With rev-vdW-DF2, we obtain for Ta substituting for one Al atom in the outermost atomic layer of Al-terminated NiAl(100) a z(Ta) − z(top atoms of clean surface) of 0.25 Å, a distance of Ta from the ideal lattice position of 0.25 Å, a distance between Ta and the closest Ni atom of 2.59 Å, a distance between Ta and the closest Al atom of 2.83 Å, a Bader charge of the tantalum atom of 0.49 e and a maximal displacement magnitude among host atoms of 0.10 Å.